- MgPd4Ga3 (space group R-3m): DFT (r2SCAN) ħω_p 6.37 eV, root mean square (RMS) electron velocity on the Fermi surface 8.82 ×10⁵ m/s, resistivity–mean free path product (ρλ) 11.4 ×10⁻¹⁶ Ω m², minimum plasma frequency 4.71 eV, maximum Drude plasma frequency 7.05 eV, ρ × λ (best axis) 9.56 ×10⁻¹⁶ Ω m²
- Li2AuSn2 (space group I41/amd, #141): DFT (r2SCAN) ħω_p 4.69 eV, root mean square (RMS) electron velocity on the Fermi surface 8.03 ×10⁵ m/s, resistivity–mean free path product (ρλ) 19.0 ×10⁻¹⁶ Ω m², minimum plasma frequency 4.11 eV, maximum Drude plasma frequency 4.95 eV, ρ × λ (best axis) 17.0 ×10⁻¹⁶ Ω m²
- FePd5As (space group P4/mmm, #123): DFT (r2SCAN) ħω_p 2.76 eV, root mean square (RMS) electron velocity on the Fermi surface 4.23 ×10⁵ m/s, resistivity–mean free path product (ρλ) 30.2 ×10⁻¹⁶ Ω m², minimum plasma frequency 2.49 eV, maximum Drude plasma frequency 2.89 eV, ρ × λ (best axis) 25.7 ×10⁻¹⁶ Ω m²
- BaCuF6 (space group R-3m, #166): DFT (r2SCAN) ħω_p 1.02 eV, root mean square (RMS) electron velocity on the Fermi surface 1.27 ×10⁵ m/s, resistivity–mean free path product (ρλ) 62.1 ×10⁻¹⁶ Ω m², minimum plasma frequency 0.28 eV, maximum Drude plasma frequency 1.24 eV, ρ × λ (best axis) 42.6 ×10⁻¹⁶ Ω m²
- YScPt4In2 (space group P-6m2): DFT (r2SCAN) ħω_p 4.56 eV, root mean square (RMS) electron velocity on the Fermi surface 5.23 ×10⁵ m/s, resistivity–mean free path product (ρλ) 13.9 ×10⁻¹⁶ Ω m², minimum plasma frequency 3.93 eV, maximum Drude plasma frequency 4.85 eV, ρ × λ (best axis) 12.4 ×10⁻¹⁶ Ω m²
- SrLa2Se3 (space group P-3m1, #164): r2SCAN+rVV10 ħω_p 2.85 eV, root mean square (RMS) electron velocity on the Fermi surface 4.75 ×10⁵ m/s, resistivity–mean free path product (ρλ) 30.4 ×10⁻¹⁶ Ω m², minimum plasma frequency 1.49 eV, maximum Drude plasma frequency 3.33 eV, ρ × λ (best axis) 22.7 ×10⁻¹⁶ Ω m²
- Fe3Rh2 (space group I4/mmm): DFT (r2SCAN) ħω_p 5.67 eV, root mean square (RMS) electron velocity on the Fermi surface 4.70 ×10⁵ m/s, resistivity–mean free path product (ρλ) 10.8 ×10⁻¹⁶ Ω m², minimum plasma frequency 5.48 eV, maximum Drude plasma frequency 6.05 eV, ρ × λ (best axis) 10.8 ×10⁻¹⁶ Ω m²
- Mg3IrGa3 (space group C2/m, #12): DFT (r2SCAN) ħω_p 4.90 eV, root mean square (RMS) electron velocity on the Fermi surface 7.11 ×10⁵ m/s, resistivity–mean free path product (ρλ) 15.7 ×10⁻¹⁶ Ω m², minimum plasma frequency 3.19 eV, maximum Drude plasma frequency 6.40 eV, ρ × λ (best axis) 10.0 ×10⁻¹⁶ Ω m²
- Ca4IrSn8 (space group Pmm2): DFT (r2SCAN) ħω_p 3.52 eV, root mean square (RMS) electron velocity on the Fermi surface 5.10 ×10⁵ m/s, resistivity–mean free path product (ρλ) 22.1 ×10⁻¹⁶ Ω m², minimum plasma frequency 2.04 eV, maximum Drude plasma frequency 4.40 eV, ρ × λ (best axis) 14.4 ×10⁻¹⁶ Ω m²
- Y3Co2Ag (space group P4/mmm, #123): DFT (r2SCAN) ħω_p 3.26 eV, root mean square (RMS) electron velocity on the Fermi surface 4.28 ×10⁵ m/s, resistivity–mean free path product (ρλ) 21.0 ×10⁻¹⁶ Ω m², minimum plasma frequency 1.88 eV, maximum Drude plasma frequency 3.77 eV, ρ × λ (best axis) 16.2 ×10⁻¹⁶ Ω m²
- Cu3GeF8 (space group C222, #21): r2SCAN+U ħω_p 0.68 eV, root mean square (RMS) electron velocity on the Fermi surface 0.73 ×10⁵ m/s, resistivity–mean free path product (ρλ) 96.4 ×10⁻¹⁶ Ω m², minimum plasma frequency 0.19 eV, maximum Drude plasma frequency 0.95 eV, ρ × λ (best axis) 52.2 ×10⁻¹⁶ Ω m²
- AgAu6Zn5 (space group Cmmm, #65): DFT (r2SCAN) ħω_p 8.34 eV, root mean square (RMS) electron velocity on the Fermi surface 13.4 ×10⁵ m/s, resistivity–mean free path product (ρλ) 9.73 ×10⁻¹⁶ Ω m², minimum plasma frequency 7.92 eV, maximum Drude plasma frequency 8.57 eV, ρ × λ (best axis) 9.27 ×10⁻¹⁶ Ω m²
- V4Mo2Cr3 (space group P-3m1, #164): DFT (r2SCAN) ħω_p 4.33 eV, root mean square (RMS) electron velocity on the Fermi surface 3.54 ×10⁵ m/s, resistivity–mean free path product (ρλ) 10.4 ×10⁻¹⁶ Ω m², minimum plasma frequency 4.13 eV, maximum Drude plasma frequency 4.42 eV, ρ × λ (best axis) 9.55 ×10⁻¹⁶ Ω m²
- MnPd6Ag3 (space group P21/m, #11): DFT (r2SCAN) ħω_p 3.33 eV, root mean square (RMS) electron velocity on the Fermi surface 4.06 ×10⁵ m/s, resistivity–mean free path product (ρλ) 21.5 ×10⁻¹⁶ Ω m², minimum plasma frequency 3.03 eV, maximum Drude plasma frequency 3.85 eV, ρ × λ (best axis) 16.9 ×10⁻¹⁶ Ω m²
- CaAg4F7 (space group P-1): DFT (r2SCAN) ħω_p 1.57 eV, root mean square (RMS) electron velocity on the Fermi surface 4.10 ×10⁵ m/s, resistivity–mean free path product (ρλ) 81.9 ×10⁻¹⁶ Ω m², minimum plasma frequency 0.04 eV, maximum Drude plasma frequency 2.70 eV, ρ × λ (best axis) 27.5 ×10⁻¹⁶ Ω m²
- MoGa (space group P4/nmm): DFT (r2SCAN) ħω_p 4.73 eV, root mean square (RMS) electron velocity on the Fermi surface 5.04 ×10⁵ m/s, resistivity–mean free path product (ρλ) 12.1 ×10⁻¹⁶ Ω m², minimum plasma frequency 3.34 eV, maximum Drude plasma frequency 5.29 eV, ρ × λ (best axis) 9.60 ×10⁻¹⁶ Ω m²
- Y2TaPt3Si4 (space group P-4m2, #115): DFT (r2SCAN) ħω_p 3.28 eV, root mean square (RMS) electron velocity on the Fermi surface 4.14 ×10⁵ m/s, resistivity–mean free path product (ρλ) 24.6 ×10⁻¹⁶ Ω m², minimum plasma frequency 1.60 eV, maximum Drude plasma frequency 3.85 eV, ρ × λ (best axis) 18.9 ×10⁻¹⁶ Ω m²
- Hf4Ti3Nb (space group Pmm2): DFT (r2SCAN) ħω_p 2.60 eV, root mean square (RMS) electron velocity on the Fermi surface 2.44 ×10⁵ m/s, resistivity–mean free path product (ρλ) 19.3 ×10⁻¹⁶ Ω m², minimum plasma frequency 2.37 eV, maximum Drude plasma frequency 2.90 eV, ρ × λ (best axis) 16.3 ×10⁻¹⁶ Ω m²
- HfZnAl (space group P63/mmc, #194): DFT (r2SCAN) ħω_p 4.47 eV, root mean square (RMS) electron velocity on the Fermi surface 6.66 ×10⁵ m/s, resistivity–mean free path product (ρλ) 17.1 ×10⁻¹⁶ Ω m², minimum plasma frequency 3.26 eV, maximum Drude plasma frequency 6.21 eV, ρ × λ (best axis) 9.95 ×10⁻¹⁶ Ω m²
- RbNa2Ge17 (space group Fd-3m, #227): DFT (r2SCAN) ħω_p 2.78 eV, root mean square (RMS) electron velocity on the Fermi surface 5.12 ×10⁵ m/s, resistivity–mean free path product (ρλ) 34.5 ×10⁻¹⁶ Ω m²
- Y2Cr4Ga3C3 (space group C2/c, #15): DFT (r2SCAN) ħω_p 1.56 eV, root mean square (RMS) electron velocity on the Fermi surface 1.84 ×10⁵ m/s, resistivity–mean free path product (ρλ) 42.5 ×10⁻¹⁶ Ω m², minimum plasma frequency 1.21 eV, maximum Drude plasma frequency 1.75 eV, ρ × λ (best axis) 36.1 ×10⁻¹⁶ Ω m²
- V3Ir5 (space group Amm2, #38): DFT (r2SCAN) ħω_p 3.26 eV, root mean square (RMS) electron velocity on the Fermi surface 3.27 ×10⁵ m/s, resistivity–mean free path product (ρλ) 16.6 ×10⁻¹⁶ Ω m², minimum plasma frequency 2.78 eV, maximum Drude plasma frequency 3.69 eV, ρ × λ (best axis) 12.5 ×10⁻¹⁶ Ω m²
- Ta3Se4 (space group P63/m): DFT (r2SCAN) ħω_p 1.96 eV, root mean square (RMS) electron velocity on the Fermi surface 2.65 ×10⁵ m/s, resistivity–mean free path product (ρλ) 39.8 ×10⁻¹⁶ Ω m², minimum plasma frequency 0.61 eV, maximum Drude plasma frequency 3.28 eV, ρ × λ (best axis) 14.7 ×10⁻¹⁶ Ω m²
- Ba2Pd6BiTe (space group C2/m, #12): r2SCAN+rVV10 ħω_p 2.69 eV, root mean square (RMS) electron velocity on the Fermi surface 4.35 ×10⁵ m/s, resistivity–mean free path product (ρλ) 31.4 ×10⁻¹⁶ Ω m², minimum plasma frequency 2.52 eV, maximum Drude plasma frequency 2.90 eV, ρ × λ (best axis) 27.7 ×10⁻¹⁶ Ω m²